Simulation summary

[PBEsol] wurtzite-type ZnO with magnesium substituted on 16.7% of the cation sites, single-domain (0001) epitaxial film, +1% biaxial strain, alloy modeled by one Zn40Mg8O48 SQS (remark: not checked against measurements): piezoelectric tensor component e33 = 1.46 C m⁻², piezoelectric tensor component e31 = -0.57 C m⁻², piezoelectric tensor component e15 = -0.44 C m⁻², e31,f = -1.38 C m⁻²
[LDA] wurtzite-type GaN with calcium substituted on 8.33% and titanium on 8.33% of the cation sites, single-domain (0001) epitaxial film, -2% biaxial strain, alloy modeled by one Ga40Ca4Ti4N48 SQS (remark: not checked against measurements): piezoelectric tensor component e33 = 0.89 C m⁻², piezoelectric tensor component e31 = -0.52 C m⁻², piezoelectric tensor component e15 = -0.43 C m⁻², e31,f = -0.83 C m⁻²
[r2SCAN+rVV10] La,Si-codoped polar orthorhombic (Pca2_1) HfO2 with La on 6.25% and Si on 3.12% of the cation sites and compensating vacancies on 1.56% of the O sites, stress-free, one Hf29La2SiO63 SQS, monodomain, 1 = long axis, 3 = polarization direction with fluorite as the nonpolar reference (remark: not checked against measurements; a more distorted form of the stress-free polar phase is lower): piezoelectric tensor component e33 = -1.22 C m⁻², piezoelectric tensor component e31 = -1.29 C m⁻², piezoelectric tensor component e32 = -1.19 C m⁻², piezoelectric tensor component e15 = -0.12 C m⁻², piezoelectric tensor component e24 = 0.68 C m⁻²
[LDA] wurtzite-type ZnO with sodium substituted on 4.17% and yttrium on 4.17% of the cation sites, zero stress, single Zn44Na2Y2O48 SQS, monodomain state (remark: not checked against measurements): piezoelectric tensor component e33 = 1.54 C m⁻², piezoelectric tensor component e31 = -0.69 C m⁻², piezoelectric tensor component e15 = -0.51 C m⁻², e31,f = -1.61 C m⁻²